Simulation summary

compound, space group, system, theory, result
intermetallic Ba2SrCa, "P4/mmm, tetragonal", -, r2SCAN, density of states within about 0.4 eV of the Fermi level 1.508 states/eV per atom
CaLa3Te4, P63/mmc, -, v2-sregTM, density of states within about 0.4 eV of the Fermi level 0.592 states/eV per atom
Ca2Pd3Al4Ge (calcium palladium aluminum germanide), "P-4m2, tetragonal", "strontium substitutional on calcium, 1 out of 8", LDA, density of states within about 0.4 eV of the Fermi level 0.468 states/eV per atom
Hf4RhZn, P4/mmm, "Nb substituting for Hf (13-fold site), 1 in 16", r2SCAN+D3(BJ), density of states within about 0.4 eV of the Fermi level 0.592 states/eV per atom
intermetallic TiIr2In, "I4/mmm, tetragonal", -, HSE06, density of states within about 0.4 eV of the Fermi level 0.222 states/eV per atom
A15 trimolybdenum silicide, -, "lithium substitutional on silicon, 1 out of 8", r2SCAN, density of states within about 0.4 eV of the Fermi level 0.451 states/eV per atom
SrAg3Se3, R-3, "Bi substituting for Ag, 1 in 12", TASK, density of states within about 0.4 eV of the Fermi level 0.437 states/eV per atom
2H-niobium(IV) selenide, -, "molybdenum substitutional on niobium, 1 out of 8", GFN1-xTB (tight binding), density of states within about 0.4 eV of the Fermi level 1.028 states/eV per atom
Ti5Si4, P41212, -, r2SCAN+D3(BJ)-ATM+SOC, density of states within about 0.4 eV of the Fermi level 0.598 states/eV per atom
Mg6Bi2N (magnesium bismuth nitride), "Fm-3m, cubic", "neutral magnesium vacancy, supercell size: 36 atoms", PBEsol, density of states within about 0.4 eV of the Fermi level 0.187 states/eV per atom
Fe2B3 (iron boride), "P6_3/mmc, hexagonal", -, PBEsol, density of states within about 0.4 eV of the Fermi level 0.389 states/eV per atom
TiNbO4, Cm, -, PBEsol, density of states within about 0.4 eV of the Fermi level 0.534 states/eV per atom
Sc4As3Se, "Cmmm, orthorhombic", "neutral selenium vacancy, supercell size: 32 atoms", r2SCAN+D3(BJ)-ATM, density of states within about 0.4 eV of the Fermi level 0.296 states/eV per atom
CrRh2Se4 (chromium rhodium selenide), "P-1, triclinic", -, r2SCAN, density of states within about 0.4 eV of the Fermi level 0.343 states/eV per atom; largest spin moment on one atom 3.341 μB
intermetallic Hf4PdCu, "P4/mmm, tetragonal", "neutral interstitial hydrogen, supercell size: 54 atoms", PBEsol, density of states within about 0.4 eV of the Fermi level 0.623 states/eV per atom
intermetallic NbRuNiAl, "F-43m, cubic", "palladium substitutional on ruthenium, 1 out of 8", BEEF-vdW, density of states within about 0.4 eV of the Fermi level 0.919 states/eV per atom
intermetallic Zn3Al, "P4/mmm, tetragonal", "copper substitutional on zinc (next to 4 Al and 8 Zn), 1 out of 24", LDA, density of states within about 0.4 eV of the Fermi level 0.292 states/eV per atom
Y2Ni2Si, C2/m, -, r2SCAN, density of states within about 0.4 eV of the Fermi level 0.650 states/eV per atom
intermetallic Nb8MoRh7, "Fmmm, orthorhombic", dopants on nearby sites, HSE06, density of states within about 0.4 eV of the Fermi level 0.706 states/eV per atom
Sr2IrPt3Ge4 (strontium iridium platinum germanide), "C222, orthorhombic", "lanthanum substitutional on strontium, 1 out of 6", PBEsol, density of states within about 0.4 eV of the Fermi level 0.454 states/eV per atom
In4N3P, "P3m1, trigonal", "neutral phosphorus vacancy, supercell size: 32 atoms", r2SCAN+SOC, density of states within about 0.4 eV of the Fermi level 0.102 states/eV per atom
intermetallic NbCo4Ag, "F-43m, cubic", -, LDA, density of states within about 0.4 eV of the Fermi level 1.310 states/eV per atom; spin polarisation near the Fermi level -41.64 %; shear modulus (Hill average) 107.6 GPa; Young's modulus (Hill average) 281.4 GPa; elastic constant C11 373.1 GPa; elastic constant C12 179.2 GPa
Ti3WGeSi7, "P2, monoclinic", "neutral germanium-on-silicon antisite (site 7 of 7), supercell size: 36 atoms", r2SCAN, density of states within about 0.4 eV of the Fermi level 0.290 states/eV per atom
intermetallic Hf3Co, "Cmcm, orthorhombic", -, OFR2, density of states within about 0.4 eV of the Fermi level 1.174 states/eV per atom